Simulation summary

At the vdW-DF-C09 level, a neutral C interstitial in trigonal Ba6RhSb2 [P31m] (27-atom cell) shows a density of states N(E) averaged over approximately EF ± 0.4 eV of 0.669 states/eV per atom.
At the PET-MAD-S 1.6+D3(BJ) (machine-learned potential) level, triclinic NbS2F2 [P-1] shows a shear modulus (VRH average) of 25.61 GPa, a Young's modulus E in the Hill approximation of 64.53 GPa and a Poisson's ratio (Hill) of 0.260.
At the PBEsol level, the monoclinic Ag2HgSiSe3Te (010) surface [Cm] (16.7 Å film) shows an E_surf of 0.28 J m⁻².
At the MACE-MPA-0+D3(BJ) (machine-learned potential) level, substitutional Na on the In site in InSb-I (1 in 16) shows a substitution energy E_sub of 0.41 eV.
According to LDA, TiRh2Ni [P4/mmm] has a density of states N(E) averaged over approximately EF ± 0.4 eV of 0.921 states/eV per atom.
According to HSE06, rhombohedral Ta3V3Nb [R-3] (remark: doubtful: it relaxed to a cell whose proportions differ from the given one's by over 8%) has a density of states N(E) averaged over approximately EF ± 0.4 eV of 1.025 states/eV per atom and a mixing enthalpy with respect to R-3 Ta6Nb and R-3 V6Nb of 17.80 meV per atom.
According to r²SCAN, the cubic Sr2Ca6Ir (111) surface [Fm-3m] (6.5 Å film) (remark: doubtful) has a density of states N(E) averaged over approximately EF ± 0.2 eV of 0.877 states/eV per atom.
According to HSE06, Ge substituting for Sb in In2Ga2As3Sb [Fmm2] (1 in 4) has a calculated largest energy gap near the Fermi level of 0.324 eV and a calculated HOMO-LUMO gap of 0.000 eV.